Compound; Symmetry; Case; Functional; Largest long-lived d-shell local moment in the paramagnetic state [μ_B]; Largest equal-time local magnetic moment of any d shell [μ_B]; Quasi-particle mass in units of the bare band mass
La₂TiNbGe₂; P4̄m2; (001)-plane biaxial strain: +2%; PBEsol+DMFT; 0.264; 1.771; 1.103